{"compound": "Zr₂PdNi₃Al₂", "space_group": "P3m1", "system": "neutral nickel antisite on the aluminum site (next to 6 Ni), 32 atoms/cell", "method": "optB88-vdW", "density of states within about 0.4 eV of the Fermi energy [states/eV per atom]": 0.652}
{"compound": "ScPdAg", "space_group": "I4mm", "system": "platinum dopant on a palladium site, 1-in-9 replacement", "method": "r2SCAN+rVV10", "density of states within about 0.4 eV of the Fermi energy [states/eV per atom]": 0.510}